First-principles data

At the HSE12s level, a two-dimensional (2D) nanosheet of GeSeTe (biaxially strained in plane by -1%) shows a work function of 5.30 eV.
At the WC level, a sheet of NbS2 (+2% uniaxial strain in its plane, at right angles to a shortest lattice vector) shows a work function of 5.29 eV.
At the DFT-PBEsol level, a two-dimensional (2D) nanosheet of FeCl₂ shows a work function of 5.33 eV.
According to DFT-PBEsol, a two-dimensional (2D) nanosheet of Hf₃TiTe₈ has a work function of 4.81 eV.
According to r2SCAN+rVV10, a two-dimensional (2D) nanosheet of WTiSeS₃ (remark: doubtful) has a work function of 5.96 eV.
At the DFT-r2SCAN level, a two-dimensional (2D) nanosheet of MoSn₃Se₈ (remark: not the ground state) shows a work function of 5.70 eV.
According to r2SCAN+rVV10, a two-dimensional (2D) nanosheet of HfZrTaS₆ (biaxially strained in plane by -1.2%) (remark: doubtful) has a work function of 5.31 eV.
According to DFT-PBEsol, a two-dimensional (2D) nanosheet of PuCl₃ (remark: doubtful) has a work function of 5.52 eV.
According to HISS, a two-dimensional (2D) nanosheet of HfSnTeS₃ (remark: doubtful: this k-mesh is coarse for a metal) has a work function of 5.84 eV.
According to rev-vdW-DF2, a two-dimensional (2D) nanosheet of Ga₂Sb₂STe₅ (remark: doubtful) has a work function of 4.88 eV.
At the DFT-r2SCAN level, a two-dimensional (2D) nanosheet of Au₃Ga₃Se₄Te₂ (using the In₃Ga₃Se₄Te₂ cell parameters) (remark: doubtful) shows a work function of 5.57 eV.
According to DFT-r2SCAN, a sheet of WSeTe has a work function of 4.53 eV.
According to DFT (LDA), a sheet of TaSSe (+3% uniaxial strain along a shortest lattice vector) (remark: doubtful) has a work function of 5.95 eV.
At the DFT (LDA) level, a sheet of SnGeBi4Se8 (remark: doubtful) shows a work function of 5.68 eV.
At the DFT-PBEsol level, a two-dimensional (2D) nanosheet of TiSSe (uniaxial strain εyy = +4%, y in-plane and ⊥ shortest lattice vector) shows a work function of 5.45 eV.
At the WC level, a two-dimensional (2D) nanosheet of MoReSe₄ (ε = +1% along the shortest lattice translation, zero transverse strain) shows a work function of 4.53 eV.
At the r2SCAN+rVV10 level, a two-dimensional (2D) nanosheet of TaMoS₂Se₂ (+1% uniaxial strain along the shortest lattice vector) (remark: doubtful) shows a work function of 6.01 eV.
According to DFT-PBEsol, a two-dimensional (2D) nanosheet of HfSn₃Se₈ has a work function of 5.79 eV.
At the DFT (LDA) level, a two-dimensional (2D) nanosheet of Nb₂S₂SeTe (remark: doubtful) shows a work function of 5.94 eV.
At the DFT-PBEsol level, a sheet of Ti2MoS6 (on the lattice of W2MoS6) shows a work function of 5.95 eV.
According to DFT (LDA), a two-dimensional (2D) nanosheet of NbSnSe₄ (biaxially strained in plane by +1%) has a work function of 5.73 eV.
According to DFT-r2SCAN, a two-dimensional (2D) nanosheet of MoTe₂ (biaxially strained in plane by +0.8%) has a work function of 4.75 eV.
According to DFT-PBEsol, a two-dimensional (2D) nanosheet of NbMoS₄ (biaxially strained in plane by +2%) has a work function of 6.09 eV.
According to MS2, a two-dimensional (2D) nanosheet of TaS₂ has a work function of 5.15 eV.
According to DFT-r2SCAN, a sheet of NbMoTe4 has a work function of 5.05 eV.
According to DFT (LDA), a sheet of ZrTe2 has a work function of 5.07 eV.
According to DFT-HSE06, a sheet of VI3 (remark: doubtful: the run may have ended in a false, metastable or unconverged electronic or spin state) has a work function of 5.93 eV.
At the DFT (LDA) level, a two-dimensional (2D) nanosheet of CrSe₂ (remark: not the ground state) shows a work function of 5.35 eV.
According to DFT-r2SCAN, a two-dimensional (2D) nanosheet of MoReS₄ (biaxially strained in plane by +3%) has a work function of 4.53 eV.
At the DFT (LDA) level, a sheet of VOCl shows a work function of 5.27 eV.
At the HSE03 level, a sheet of ZrSiTe (+3% uniaxial strain along a shortest lattice vector) shows a work function of 5.21 eV.
At the DFT (LDA) level, a two-dimensional (2D) nanosheet of WSnSeS₃ (remark: doubtful) shows a work function of 5.73 eV.